DFT results

compound & case & functional & remark & E$_{vac}$ − E$_{VBM}$ [eV] \\
\hline
GeSb2Se4 & sheet & HSE06 & doubtful: the step to a band edge, which was taken from another method's bands, may not hold here & 5.1 \\
Al$_2$SeS & atomically thin sheet & PBEsol+D3(BJ)-ATM+SOC & doubtful & 6.1 \\
CdF$_2$ & atomically thin sheet, +2% biaxial strain in its plane & r2SCAN & - & 9.0 \\
Pb$_3$BiSb$_5$Te$_{12}$ & atomically thin sheet & r2SCAN & - & 5.3 \\